MgCdTeS [Cm]; DFT-HSE06; E$_{mix}$ (ref. MgCdS$_{2}$ and MgCdTe$_{2}$, both Cm): 13.84 meV atom⁻¹